Simulation summary

1. DyHCl2 [P21/m]: r2SCAN+rVV10 formation enthalpy -2.02 eV/atom